First-principles data

hexagonal Ag2LaZn3 in P6/mmm was studied in DFT-PBEsol, where its (ρλ)_ab equals 13.22 10⁻¹⁶ Ω m², its out-of-plane (c-axis) ρλ product equals 12.68 10⁻¹⁶ Ω m², its Poisson's ratio (Voigt–Reuss–Hill average) equals 0.301, its longitudinal wave velocity of the polycrystalline aggregate equals 4.204 km/s, its transverse wave speed c_T in a polycrystalline solid equals 2.244 km/s and its θ_D from the mean sound velocity equals 281.6 K.
rhombohedral TiNbP2 in R3m (in the unit cell of ScNbP2) was studied in DFT-PBEsol, where its (ρλ)_ab equals 14.71 10⁻¹⁶ Ω m² and its out-of-plane (c-axis) ρλ product equals 10.66 10⁻¹⁶ Ω m².
TiHfSb in I4mm was studied in AM05, where its (ρλ)_ab equals 20.02 10⁻¹⁶ Ω m² and its out-of-plane (c-axis) ρλ product equals 9.191 10⁻¹⁶ Ω m².
rhombohedral Sc2PC in R-3m was studied in N12, where its (ρλ)_ab equals 10.04 10⁻¹⁶ Ω m² and its out-of-plane (c-axis) ρλ product equals 37.25 10⁻¹⁶ Ω m².
Within DFT-r2SCAN, TaZrC in P3m1 (on the lattice of HfZrC) is found to have a (ρλ)_ab of 10.20 10⁻¹⁶ Ω m² and an out-of-plane (c-axis) ρλ product of 8.245 10⁻¹⁶ Ω m².
Within DFT-PBEsol, tetragonal Y4MgAg in P4/mmm is found to have a (ρλ)_ab of 11.58 10⁻¹⁶ Ω m², an out-of-plane (c-axis) ρλ product of 23.91 10⁻¹⁶ Ω m², a Poisson's ratio (Voigt–Reuss–Hill average) of 0.328, a longitudinal wave velocity of the polycrystalline aggregate of 3.806 km/s, a transverse wave speed c_T in a polycrystalline solid of 1.926 km/s and a θ_D from the mean sound velocity of 214.3 K.
hexagonal Ag2B in P6_3/mmc was studied in DFT-PBEsol, where its (ρλ)_ab equals 8.915 10⁻¹⁶ Ω m², its out-of-plane (c-axis) ρλ product equals 8.467 10⁻¹⁶ Ω m², its Poisson's ratio (Voigt–Reuss–Hill average) equals 0.364, its longitudinal wave velocity of the polycrystalline aggregate equals 4.431 km/s, its transverse wave speed c_T in a polycrystalline solid equals 2.050 km/s and its θ_D from the mean sound velocity equals 287.4 K.
Within DFT-PBEsol, Hf2CS in R3m is found to have a (ρλ)_ab of 68.26 10⁻¹⁶ Ω m², a total-energy difference E − E_P63/mmc of 21.71 meV atom⁻¹, a Poisson's ratio (Voigt–Reuss–Hill average) of 0.208, a longitudinal wave velocity of the polycrystalline aggregate of 5.699 km/s, a transverse wave speed c_T in a polycrystalline solid of 3.459 km/s and a θ_D from the mean sound velocity of 467.1 K.
fcc Ir in Fm-3m (+1.6% (111) biaxial strain, out-of-plane dimension fixed) was studied in DFT-PBEsol, where its (ρλ)_ab equals 3.724 10⁻¹⁶ Ω m², its out-of-plane (c-axis) ρλ product equals 3.838 10⁻¹⁶ Ω m², its E_strain equals 20.22 meV atom⁻¹ and its average in-plane normal stress (+ tensile, − compressive) equals 13.70 GPa.
Within DFT-r2SCAN, hexagonal VS in P-6m2 is found to have a (ρλ)_ab of 11.57 10⁻¹⁶ Ω m² and an out-of-plane (c-axis) ρλ product of 6.760 10⁻¹⁶ Ω m².
tetragonal HfRu2In in P4/mmm was studied in DFT-r2SCAN, where its (ρλ)_ab equals 14.21 10⁻¹⁶ Ω m² and its out-of-plane (c-axis) ρλ product equals 9.890 10⁻¹⁶ Ω m².
Within DFT-PBEsol, tetragonal TaNbAg in P4/nmm is found to have a (ρλ)_ab of 10.33 10⁻¹⁶ Ω m², an out-of-plane (c-axis) ρλ product of 12.46 10⁻¹⁶ Ω m², a Poisson's ratio (Voigt–Reuss–Hill average) of 0.367, a longitudinal wave velocity of the polycrystalline aggregate of 4.505 km/s, a transverse wave speed c_T in a polycrystalline solid of 2.066 km/s and a θ_D from the mean sound velocity of 268.2 K.
Within DFT-PBEsol, tetragonal LaZnGa in P4/nmm is found to have a (ρλ)_ab of 15.45 10⁻¹⁶ Ω m², an out-of-plane (c-axis) ρλ product of 42.94 10⁻¹⁶ Ω m², a Poisson's ratio (Voigt–Reuss–Hill average) of 0.267, a longitudinal wave velocity of the polycrystalline aggregate of 3.758 km/s, a transverse wave speed c_T in a polycrystalline solid of 2.119 km/s and a θ_D from the mean sound velocity of 247.9 K.
Within DFT-r2SCAN, tetragonal Zr2Ru in I4/mmm is found to have a (ρλ)_ab of 8.281 10⁻¹⁶ Ω m² and an out-of-plane (c-axis) ρλ product of 20.43 10⁻¹⁶ Ω m².
tetragonal RhPd in P4/mmm was studied in DFT (LDA), where its (ρλ)_ab equals 4.048 10⁻¹⁶ Ω m² and its out-of-plane (c-axis) ρλ product equals 3.550 10⁻¹⁶ Ω m².
tetragonal CaScTiPt2 in I-4m2 was studied in DFT-PBEsol, where its (ρλ)_ab equals 16.12 10⁻¹⁶ Ω m², its out-of-plane (c-axis) ρλ product equals 17.28 10⁻¹⁶ Ω m², its Poisson's ratio (Voigt–Reuss–Hill average) equals 0.373, its longitudinal wave velocity of the polycrystalline aggregate equals 4.205 km/s, its transverse wave speed c_T in a polycrystalline solid equals 1.895 km/s and its θ_D from the mean sound velocity equals 231.5 K.